First-principles data

| Compound | Symmetry | System | Theory | Remark | ΔEf [eV] |
|---|---|---|---|---|---|
| Pb3Se2Te | P2/m | neutral Se vacancy (site 3 of 3), 24-atom cell, from the pure elements | MS2 | doubtful: it includes the strain energy of another functional's geometry | 2.4 |
| hafnium titanium nitride HfTi2N3 | No. 2 | neutral Hf on the Ti site (site 2 of 2), pure-element reservoirs, 24-atom supercell | HSE06 | doubtful: it includes the strain energy of another functional's geometry | 0.2 |